First-principles data

harmonic transition-state theory on optB88-vdW//rev-vdW-DF2 gives Ti(CH3CH(CH2)CH3)Br3* dissociation to TiBr3* and CH3CH(CH2)CH3* on Al-terminated Al3Ti(110) (remark: the same calculation in rev-vdW-DF2 missed its lab check on barriers; the program warned about an electronic state) a log10 of the backward rate constant in s⁻¹ (300 °C, per site at unit coverages) of 8.9. harmonic transition-state theory on optB88-vdW//rev-vdW-DF2 gives the reaction MoH2Cp2* → MoHCp2* + H* on Si-terminated hexagonal MoSi2(10-11) (remark: the same calculation in rev-vdW-DF2 missed its lab check on barriers; the surface itself rearranges) a log10 of the backward rate constant in s⁻¹ (300 °C, per site at unit coverages) of 3.6.